Calculated properties

Q: What does r²SCAN give for NiGa5 (I4/mcm) (r2SCAN-relaxed structure)?
A: The Sharvin conductance per unit area through the (001) plane is 0.549 ×10¹⁵ S/m², the Sharvin conductance per unit area through the (100) plane is 0.305 ×10¹⁵ S/m², the Sharvin conductance per unit area through the (110) plane is 0.282 ×10¹⁵ S/m², the Sharvin conductance per unit area through the (101) plane is 0.415 ×10¹⁵ S/m² and the Sharvin conductance per unit area through the (111) plane is 0.377 ×10¹⁵ S/m².

Task: estimate the r²SCAN result for Li2CuSn (F-43m) (r2SCAN structure).
Answer: Sharvin conductance per unit area through the (001) plane 0.667 ×10¹⁵ S/m², Sharvin conductance per unit area through the (110) plane 0.667 ×10¹⁵ S/m² and Sharvin conductance per unit area through the (111) plane 0.685 ×10¹⁵ S/m²

Task: estimate the LAK result for Pt5AgP (P4/mmm) (r2SCAN-relaxed structure) (remark: the lattice has imaginary phonons at 295 K in one or more functionals).
Answer: Sharvin conductance per unit area through the (001) plane 0.805 ×10¹⁵ S/m², Sharvin conductance per unit area through the (100) plane 0.798 ×10¹⁵ S/m², Sharvin conductance per unit area through the (110) plane 0.797 ×10¹⁵ S/m², Sharvin conductance per unit area through the (101) plane 0.818 ×10¹⁵ S/m² and Sharvin conductance per unit area through the (111) plane 0.797 ×10¹⁵ S/m²

Q: What does GGA-PBEsol give for Zr5NiSb3 (P63/mcm) (r2SCAN-relaxed structure)?
A: The Sharvin conductance per unit area through the (0001) plane is 0.676 ×10¹⁵ S/m², the Sharvin conductance per unit area through the (10-10) plane is 0.255 ×10¹⁵ S/m², the Sharvin conductance per unit area through the (11-20) plane is 0.256 ×10¹⁵ S/m² and the Sharvin conductance per unit area through the (10-11) plane is 0.565 ×10¹⁵ S/m².

Task: estimate the r²SCAN result for Sr3Al2Si2 (Immm) (r2SCAN-relaxed structure, a < b < c).
Answer: Sharvin conductance per unit area through the (111) plane 0.225 ×10¹⁵ S/m²

Q: What does HSE give for SrZn5 (Pnma) (crystal structure from r²SCAN, cell edges b, c, a in order of increasing length)?
A: The Sharvin conductance per unit area through the (001) plane is 0.374 ×10¹⁵ S/m², the Sharvin conductance per unit area through the (100) plane is 0.358 ×10¹⁵ S/m², the Sharvin conductance per unit area through the (010) plane is 0.389 ×10¹⁵ S/m², the Sharvin conductance per unit area through the (110) plane is 0.379 ×10¹⁵ S/m², the Sharvin conductance per unit area through the (101) plane is 0.380 ×10¹⁵ S/m² and the Sharvin conductance per unit area through the (011) plane is 0.388 ×10¹⁵ S/m².

Task: estimate the r2SCAN+SOC result for Y3Pd2 (R-3) (r2SCAN-relaxed structure) (remark: a lower, magnetic state may exist).
Answer: Sharvin conductance per unit area through the (0001) plane 0.305 ×10¹⁵ S/m², Sharvin conductance per unit area through the (10-10) plane 0.241 ×10¹⁵ S/m², Sharvin conductance per unit area through the (11-20) plane 0.240 ×10¹⁵ S/m² and Sharvin conductance per unit area through the (10-11) plane 0.255 ×10¹⁵ S/m²

Task: estimate the r²SCAN result for filled beta-Mn-type Mo3Ni2N (r2SCAN-relaxed structure).
Answer: Sharvin conductance per unit area through the (001) plane 0.192 ×10¹⁵ S/m², Sharvin conductance per unit area through the (110) plane 0.177 ×10¹⁵ S/m² and Sharvin conductance per unit area through the (111) plane 0.185 ×10¹⁵ S/m²

Q: What does LAK give for NiB (Cmcm) (remark: not checked against measurements)?
A: The Sharvin conductance per unit area through the (111) plane is 0.671 ×10¹⁵ S/m² and the ballistic conductance per area, mean over all planes is 0.686 ×10¹⁵ S/m².

Task: estimate the r2SCAN+SOC result for LiPdH (P4/mmm) (r2SCAN-relaxed structure).
Answer: Sharvin conductance per unit area through the (001) plane 0.471 ×10¹⁵ S/m², Sharvin conductance per unit area through the (100) plane 0.537 ×10¹⁵ S/m², Sharvin conductance per unit area through the (110) plane 0.455 ×10¹⁵ S/m², Sharvin conductance per unit area through the (101) plane 0.532 ×10¹⁵ S/m² and Sharvin conductance per unit area through the (111) plane 0.485 ×10¹⁵ S/m²

Task: estimate the r2SCAN+SOC result for orthorhombic tantalum nickel selenide (r2SCAN-relaxed structure, a < b < c) (remark: without dispersion, so weakly bound layers or chains may lie too far apart).
Answer: Sharvin conductance per unit area through the (001) plane 0.0265 ×10¹⁵ S/m², Sharvin conductance per unit area through the (100) plane 0.108 ×10¹⁵ S/m², Sharvin conductance per unit area through the (010) plane 0.0175 ×10¹⁵ S/m², Sharvin conductance per unit area through the (110) plane 0.105 ×10¹⁵ S/m², Sharvin conductance per unit area through the (101) plane 0.106 ×10¹⁵ S/m² and Sharvin conductance per unit area through the (011) plane 0.0256 ×10¹⁵ S/m²

Q: What does LAK give for AuCd-type MoPt (remark: not checked against measurements)?
A: The Sharvin conductance per unit area through the (001) plane is 0.402 ×10¹⁵ S/m², the Sharvin conductance per unit area through the (100) plane is 0.693 ×10¹⁵ S/m², the Sharvin conductance per unit area through the (010) plane is 0.802 ×10¹⁵ S/m², the Sharvin conductance per unit area through the (110) plane is 0.847 ×10¹⁵ S/m², the Sharvin conductance per unit area through the (101) plane is 0.606 ×10¹⁵ S/m² and the Sharvin conductance per unit area through the (011) plane is 0.756 ×10¹⁵ S/m².

Task: estimate the GGA-PBEsol result for Pd2Al (Pnma) (r2SCAN structure, axes b < a < c).
Answer: Sharvin conductance per unit area through the (111) plane 0.583 ×10¹⁵ S/m²

Task: estimate the RPBE result for Heusler LuCu2In (Fm-3m) (remark: not checked against measurements).
Answer: Sharvin conductance per unit area through the (001) plane 0.531 ×10¹⁵ S/m², Sharvin conductance per unit area through the (110) plane 0.534 ×10¹⁵ S/m², Sharvin conductance per unit area through the (111) plane 0.569 ×10¹⁵ S/m² and ballistic conductance per area, mean over all planes 0.544 ×10¹⁵ S/m²

Q: What does HSE give for CaNi2P2 (I4/mmm) (r2SCAN-relaxed structure)?
A: The Sharvin conductance per unit area through the (001) plane is 0.636 ×10¹⁵ S/m², the Sharvin conductance per unit area through the (100) plane is 0.580 ×10¹⁵ S/m², the Sharvin conductance per unit area through the (110) plane is 0.569 ×10¹⁵ S/m², the Sharvin conductance per unit area through the (101) plane is 0.591 ×10¹⁵ S/m² and the Sharvin conductance per unit area through the (111) plane is 0.573 ×10¹⁵ S/m².

Q: What does r²SCAN give for LaNiSn2 (Cmcm) (crystal structure from r2SCAN, cell edges a, c, b in order of increasing length)?
A: The Sharvin conductance per unit area through the (111) plane is 0.438 ×10¹⁵ S/m².

Task: estimate the HSE result for SrNi3Ge2 (P63/mmc) (r2SCAN-relaxed structure).
Answer: Sharvin conductance per unit area through the (0001) plane 0.127 ×10¹⁵ S/m², Sharvin conductance per unit area through the (10-10) plane 0.724 ×10¹⁵ S/m², Sharvin conductance per unit area through the (11-20) plane 0.705 ×10¹⁵ S/m² and Sharvin conductance per unit area through the (10-11) plane 0.704 ×10¹⁵ S/m²

Q: What does LAK give for BaPtSn3 (I4mm) (r2SCAN structure)?
A: The Sharvin conductance per unit area through the (001) plane is 0.283 ×10¹⁵ S/m², the Sharvin conductance per unit area through the (100) plane is 0.367 ×10¹⁵ S/m², the Sharvin conductance per unit area through the (110) plane is 0.364 ×10¹⁵ S/m², the Sharvin conductance per unit area through the (101) plane is 0.364 ×10¹⁵ S/m² and the Sharvin conductance per unit area through the (111) plane is 0.363 ×10¹⁵ S/m².

Q: What does HSE give for LiRh2Si2 (P4/mbm) (r2SCAN-relaxed structure)?
A: The Sharvin conductance per unit area through the (001) plane is 0.432 ×10¹⁵ S/m², the Sharvin conductance per unit area through the (100) plane is 0.377 ×10¹⁵ S/m², the Sharvin conductance per unit area through the (110) plane is 0.379 ×10¹⁵ S/m², the Sharvin conductance per unit area through the (101) plane is 0.420 ×10¹⁵ S/m² and the Sharvin conductance per unit area through the (111) plane is 0.409 ×10¹⁵ S/m².

Q: What does r²SCAN give for Ca7Ni4Sn13 (P4/m) (r2SCAN structure)?
A: The Sharvin conductance per unit area through the (001) plane is 0.366 ×10¹⁵ S/m², the Sharvin conductance per unit area through the (100) plane is 0.191 ×10¹⁵ S/m², the Sharvin conductance per unit area through the (110) plane is 0.191 ×10¹⁵ S/m², the Sharvin conductance per unit area through the (101) plane is 0.351 ×10¹⁵ S/m² and the Sharvin conductance per unit area through the (111) plane is 0.339 ×10¹⁵ S/m².

Task: estimate the HSE result for LuCu2Si2 (I4/mmm) (r2SCAN-relaxed structure).
Answer: Sharvin conductance per unit area through the (001) plane 0.380 ×10¹⁵ S/m², Sharvin conductance per unit area through the (100) plane 0.419 ×10¹⁵ S/m², Sharvin conductance per unit area through the (110) plane 0.402 ×10¹⁵ S/m², Sharvin conductance per unit area through the (101) plane 0.417 ×10¹⁵ S/m² and Sharvin conductance per unit area through the (111) plane 0.402 ×10¹⁵ S/m²

Q: What does r2SCAN+SOC give for Mo3S4 (R-3) (r2SCAN structure)?
A: The Sharvin conductance per unit area through the (0001) plane is 0.216 ×10¹⁵ S/m², the Sharvin conductance per unit area through the (10-10) plane is 0.199 ×10¹⁵ S/m², the Sharvin conductance per unit area through the (11-20) plane is 0.199 ×10¹⁵ S/m² and the Sharvin conductance per unit area through the (10-11) plane is 0.205 ×10¹⁵ S/m².

Task: estimate the HSE result for V3PN (Cmcm) (remark: not checked against measurements; this method has a lower state, which isn't used).
Answer: Sharvin conductance per unit area through the (001) plane 0.520 ×10¹⁵ S/m², Sharvin conductance per unit area through the (100) plane 0.644 ×10¹⁵ S/m², Sharvin conductance per unit area through the (010) plane 0.429 ×10¹⁵ S/m², Sharvin conductance per unit area through the (110) plane 0.622 ×10¹⁵ S/m², Sharvin conductance per unit area through the (101) plane 0.620 ×10¹⁵ S/m² and Sharvin conductance per unit area through the (011) plane 0.499 ×10¹⁵ S/m²

Task: estimate the HSE result for YAuSn (P63mc) (r2SCAN structure).
Answer: Sharvin conductance per unit area through the (0001) plane 0.0441 ×10¹⁵ S/m², Sharvin conductance per unit area through the (10-10) plane 0.0692 ×10¹⁵ S/m², Sharvin conductance per unit area through the (11-20) plane 0.0712 ×10¹⁵ S/m² and Sharvin conductance per unit area through the (10-11) plane 0.0655 ×10¹⁵ S/m²

Q: What does LAK give for Ta2Be (I4/mcm) (remark: not checked against measurements)?
A: The Sharvin conductance per unit area through the (001) plane is 0.641 ×10¹⁵ S/m², the Sharvin conductance per unit area through the (100) plane is 0.505 ×10¹⁵ S/m², the Sharvin conductance per unit area through the (110) plane is 0.518 ×10¹⁵ S/m², the Sharvin conductance per unit area through the (101) plane is 0.618 ×10¹⁵ S/m², the Sharvin conductance per unit area through the (111) plane is 0.600 ×10¹⁵ S/m² and the ballistic conductance per area, mean over all planes is 0.574 ×10¹⁵ S/m².

Task: estimate the GGA-PBEsol result for Au2TiAl (Fm-3m) (r2SCAN structure) (remark: the lattice has imaginary phonons at 295 K in one or more functionals).
Answer: Sharvin conductance per unit area through the (001) plane 0.582 ×10¹⁵ S/m², Sharvin conductance per unit area through the (110) plane 0.602 ×10¹⁵ S/m² and Sharvin conductance per unit area through the (111) plane 0.635 ×10¹⁵ S/m²

Task: estimate the r²SCAN result for L12 PtCu3 (remark: not checked against measurements).
Answer: Sharvin conductance per unit area through the (001) plane 0.802 ×10¹⁵ S/m², Sharvin conductance per unit area through the (110) plane 0.872 ×10¹⁵ S/m², Sharvin conductance per unit area through the (111) plane 0.878 ×10¹⁵ S/m² and ballistic conductance per area, mean over all planes 0.851 ×10¹⁵ S/m²

Q: What does HSE give for Ca3Ga5 (Cmcm) (r2SCAN-relaxed structure, a < b < c)?
A: The Sharvin conductance per unit area through the (001) plane is 0.179 ×10¹⁵ S/m², the Sharvin conductance per unit area through the (100) plane is 0.340 ×10¹⁵ S/m², the Sharvin conductance per unit area through the (010) plane is 0.153 ×10¹⁵ S/m², the Sharvin conductance per unit area through the (110) plane is 0.318 ×10¹⁵ S/m², the Sharvin conductance per unit area through the (101) plane is 0.330 ×10¹⁵ S/m² and the Sharvin conductance per unit area through the (011) plane is 0.165 ×10¹⁵ S/m².

Task: estimate the HSE result for Li2RhGa (F-43m) (r2SCAN-relaxed structure).
Answer: Sharvin conductance per unit area through the (001) plane 0.819 ×10¹⁵ S/m², Sharvin conductance per unit area through the (110) plane 0.770 ×10¹⁵ S/m² and Sharvin conductance per unit area through the (111) plane 0.774 ×10¹⁵ S/m²

Task: estimate the r²SCAN result for In2Bi (P63/mmc) (r2SCAN-relaxed structure) (remark: without dispersion, so weakly bound layers or chains may lie too far apart).
Answer: Sharvin conductance per unit area through the (0001) plane 0.512 ×10¹⁵ S/m², Sharvin conductance per unit area through the (10-10) plane 0.517 ×10¹⁵ S/m², Sharvin conductance per unit area through the (11-20) plane 0.543 ×10¹⁵ S/m² and Sharvin conductance per unit area through the (10-11) plane 0.558 ×10¹⁵ S/m²

Q: What does r2SCAN+SOC give for LaB2C2 (P4/mbm) (r2SCAN structure)?
A: The Sharvin conductance per unit area through the (001) plane is 0.334 ×10¹⁵ S/m², the Sharvin conductance per unit area through the (100) plane is 0.479 ×10¹⁵ S/m², the Sharvin conductance per unit area through the (110) plane is 0.482 ×10¹⁵ S/m², the Sharvin conductance per unit area through the (101) plane is 0.391 ×10¹⁵ S/m² and the Sharvin conductance per unit area through the (111) plane is 0.411 ×10¹⁵ S/m².

Task: estimate the r²SCAN result for Hf5NiSb3 (P63/mcm) (r2SCAN structure).
Answer: Sharvin conductance per unit area through the (0001) plane 0.607 ×10¹⁵ S/m², Sharvin conductance per unit area through the (10-10) plane 0.275 ×10¹⁵ S/m², Sharvin conductance per unit area through the (11-20) plane 0.275 ×10¹⁵ S/m² and Sharvin conductance per unit area through the (10-11) plane 0.511 ×10¹⁵ S/m²